DFT results

oxygen vacancy with incorporated hydrogen near the interface between amorphous Al2O3 and the amorphous In3GaZn2O8 beneath it, 5.2 Å into the a-Al2O3 from interface 1 by HISS (remark: one site in one model; not checked against measurements) -> binding energy (positive if bound) relative to a free H atom (charge +1 before and after) 3.99 eV
Si dangling bond (backed by three Si) with added H near the interface of SiO2 on Si(001) (model 3), 0.9 Å from interface 2 on the Si side by HSE06 hybrid DFT (remark: one site in one model; a lower structure may be missing; this method missed its lab check) -> binding energy (positive if bound) relative to a free H atom (charge 0 before and after) 3.36 eV, binding energy (positive if bound) relative to a free H atom (Fermi level at the VBM of Si) 3.36 eV, binding energy (positive if bound) relative to a free H atom (Fermi level at mid-gap of Si) 3.36 eV, binding energy (positive if bound) relative to a free H atom (Fermi level at the CBM of Si) 3.17 eV
N-for-O substitution with extra H near the interface of a-SiO2 capping a-InGaZnO4 (model 2), 1.8 Å into the a-SiO2 from interface 1 by r2SCAN meta-GGA (remark: one site in one model; not checked against measurements) -> binding energy (positive if bound) relative to a free H atom (charge 0 before and after) 4.99 eV, binding energy (positive if bound) relative to a free H atom (Fermi level at the VBM of amorphous InGaZnO4) 4.40 eV, binding energy (positive if bound) relative to a free H atom (Fermi level at mid-gap of amorphous InGaZnO4) 4.99 eV, binding energy (positive if bound) relative to a free H atom (Fermi level at the CBM of amorphous InGaZnO4) 4.99 eV
O on As's site with added H near the interface of Al2O3 on As-terminated In0.5Ga0.5As(001), 4.4 Å into the In0.5Ga0.5As from interface 1, the upper As-terminated (001) face of In0.5Ga0.5As against Al2O3 by HSE06 hybrid DFT (remark: one site in one model; not checked against measurements) -> binding energy (positive if bound) relative to a free H atom (charge +1 before and after) 2.44 eV, binding energy (positive if bound) relative to a free H atom (charge 0 before and after) 2.89 eV
an O vacancy with added H near the interface of amorphous HfO2 on amorphous InGaZn4O7, 1.0 Å into the amorphous HfO2 from interface 1 by r2SCAN meta-GGA (remark: one site in one model; the defect moves or rebonds away from this site; a lower structure may be missing; the passivant doesn't stay bonded at the defect; includes a wider rearrangement of the stack; its depth differs with its charge; not checked against measurements) -> binding energy (positive if bound) relative to a free H atom (Fermi level at the VBM of amorphous InGaZn4O7) 4.22 eV, binding energy (positive if bound) relative to a free H atom (Fermi level at mid-gap of amorphous InGaZn4O7) 3.56 eV, binding energy (positive if bound) relative to a free H atom (Fermi level at the CBM of amorphous InGaZn4O7) 2.90 eV